First-principles data

r2SCAN shifted to the HSE06 gap run on Na2CdTiO4 (space group I-4) finished: absorption threshold for vertical transitions at α = 1 μm⁻¹ = 4.95 eV, calculated excess of the optical onset over the energy gap = 0.60 eV, absorption threshold for vertical transitions at α = 10 μm⁻¹ = 5.59 eV, linear absorption coefficient (direct transitions, 589 nm) = 0.00 per μm, limiting efficiency of a 0.5-micrometre-thick solar cell based on the direct absorption spectrum = 0.0 %
r2SCAN+rVV10 shifted to the HSE06 gap run on K2Mg2InCl7 (space group I4/mmm) finished: absorption threshold for vertical transitions at α = 1 μm⁻¹ = 5.07 eV, calculated excess of the optical onset over the energy gap = 0.08 eV, absorption threshold for vertical transitions at α = 10 μm⁻¹ = 5.31 eV, linear absorption coefficient (direct transitions, 589 nm) = 0.00 per μm, limiting efficiency of a 0.5-micrometre-thick solar cell based on the direct absorption spectrum = 0.0 %
r2SCAN shifted to the HSE06 gap run on copper(II) molybdate (CuMoO4) (space group P-1) finished: absorption threshold for vertical transitions at α = 1 μm⁻¹ = 3.76 eV, calculated excess of the optical onset over the energy gap = 0.09 eV, absorption threshold for vertical transitions at α = 10 μm⁻¹ = 4.07 eV, linear absorption coefficient (direct transitions, 589 nm) = 0.00 per μm, limiting efficiency of a 0.5-micrometre-thick solar cell based on the direct absorption spectrum = 0.4 %
r2SCAN shifted to the HSE06 gap run on AlPaVO6 (space group P312) finished: absorption threshold for vertical transitions at α = 1 μm⁻¹ = 2.91 eV, calculated excess of the optical onset over the energy gap = 0.16 eV, absorption threshold for vertical transitions at α = 10 μm⁻¹ = 3.06 eV, linear absorption coefficient (direct transitions, 589 nm) = 0.00 per μm, limiting efficiency of a 0.5-micrometre-thick solar cell based on the direct absorption spectrum = 4.7 %